DFT results

formula	symmetry	case	theory	result
Ti3MoSi4	#47	+3% (001) biaxial strain, out-of-plane dimension fixed	DFT-r2SCAN	density of states within about 0.2 eV of the Fermi level 0.570 states/eV per atom; energy relative to the unstrained cell 21.99 meV/atom; mean in-plane stress, positive in tension 8.115 GPa
MoNi3Co2	#187	-	DFT-PBEsol	density of states within about 0.2 eV of the Fermi level 1.113 states/eV per atom; spin polarisation near the Fermi level -48.61 %; largest spin moment on one atom 1.661 μB; orbital moment of the most magnetic element 0.075 μB